Compound, Symmetry, Functional, Magnetic moment per atom [μ_B/atom]
trigonal CdNiO2, "P3m1, no. 156", LDA, 0.49